r²SCAN run on IrGaAl4 in I41/amd finished: real part of the dielectric function at 633 nm = -1.1, imaginary part of the relative permittivity at 633 nm = 8.4
r²SCAN run on VRu5Ga4 in P4/mmm finished: CIELAB lightness L* = 76, color coordinate a* = 1, colour coordinate b* = -3, CIELAB chroma = 4
r²SCAN run on Sc8Co2Ag in Imm2 finished: log-log slope of magnetic moment versus volume = 4.21, bulk modulus under hydrostatic loading = 69.7 GPa
HSE run on Cs2PuCl4 in I4/mmm finished: computed energy gap = 0.88 eV
r²SCAN run on CrSi in P213 finished: elastic shear modulus = 113 GPa, Young modulus = 274 GPa, Poisson's ratio = 0.21, volumetric mass density = 5.39 g/cm³, bulk modulus under hydrostatic loading = 160 GPa, universal anisotropy = 0.03 [expt.: Young's modulus = 269.78 GPa, density = 5.43 g/cm³ (cubic, theoretical density)]
r²SCAN run on Y2Pd2Pt4P in I4/mmm finished: density of states at the Fermi energy = 0.43 per eV per atom
r²SCAN run on HfMoAl6 in P4/mmm finished: ε_2^inter(0.5 eV) = 7.6, ε_2^inter(0.75 eV) = 23, ε_2^inter(1 eV) = 21, ε_2^inter(1.25 eV) = 19, ε_2^inter(1.5 eV) = 23, ε_2^inter(2 eV) = 23
r²SCAN run on ZrRh4Al3 in R-3m finished: NN Rh–Al separation = 2.54 Å, NN Zr–Rh separation = 2.70 Å
r2SCAN+rVV10 run on La4ZrP5 in I4 finished: real part of the dielectric function at 633 nm = 9.1, imaginary part of the relative permittivity at 633 nm = 9.9
HSE run on Cs3NdPm2S6 in C2/m (remark: 4f levels left out) finished: computed energy gap = 2.99 eV
r2SCAN+U+rVV10 run on Tl5MnCl8 in Cmmm finished: splitting between the top valence band and the next same-spin band = 0.00 eV
r²SCAN run on Cs3Rb4AgF8 in C2/m finished: electron DOS effective mass = 0.64 m0, N_C (300 K) = 1.3e+19 cm^-3, spacing of the two lowest CBs = 1.48 eV, hole effective mass = 50 m0, m_h* (DOS) = 21 m0, effective density of states in the valence band at 300 K = 2.4e+21 cm^-3
r²SCAN run on PtAlRhO6 in P-31c finished: electric field gradient V_zz at O = 10.3 ×10²¹ V/m², asymmetry parameter η of the O EFG tensor = 0.71, size of the O NMR quadrupolar coupling C_Q = 6.38 MHz, max. NQR freq. (O) = 1.77 MHz
r²SCAN run on Cu2VGe in P4/mmm finished: ΔH_f = -0.07 eV/atom
r2SCAN+rVV10 run on C10H16MnO9S in P21 finished: V/N = 9.0 Å³ per atom
r²SCAN run on Ca2TaIr3 in P63/mmc finished: ΔH_f = -0.62 eV/atom
r²SCAN run on WPd12Al3 in P4/mmm finished: CIELAB lightness L* = 83, color coordinate a* = 3, colour coordinate b* = 1, CIELAB chroma = 3
r2SCAN+rVV10 run on AuP10 in P-1 finished: electron m* at 2° relative to [01−1] = 0.44 m0, electron m* at 3° relative to [1−1−1] = 0.87 m0, effective mass m_n* for electrons 13° away from the a axis = 2.4 m0
r2SCAN+rVV10 run on Ba2AuZnN in P21/m (remark: metallic, and in good metals electrons carry most of the heat) finished: Pugh's ratio B/G = 2.56, longitudinal elastic wave velocity (v_l) = 2.42 km/s, v_t = 1.23 km/s, average sound velocity = 1.37 km/s, Debye temperature = 138 K, minimum lattice thermal conductivity = 0.31 W m-1 K-1
r²SCAN run on Na5AgF6 in C2/m finished: electric field gradient V_zz at Ag = 0.98 ×10²¹ V/m², asymmetry parameter η of the Ag EFG tensor = 0.48
r²SCAN run on Rb3Ca2PaO6 in C2/m finished: effective mass of holes in the b direction = 3.1 m0, hole effective mass at 11° from the normal to the ab plane = 4.7 m0, m_h at 11° to [100] = 7.0 m0
r²SCAN run on Sr2Pt3Ge5 in Ibam finished: V/N = 19.8 Å³ per atom
r²SCAN run on Sr3Ag4Ga2 in C2/m finished: density of states at the Fermi energy = 0.56 per eV per atom
r²SCAN run on Hf3Co in Imm2 finished: n(Hf 5d) per atom summed over filled states = 3.1, Hf 5d-band center vs. E_F (occupied states) = -1.75 eV, n(Co 3d) per atom summed over filled states = 7.8, Co 3d-band center vs. E_F (occupied states) = -2.09 eV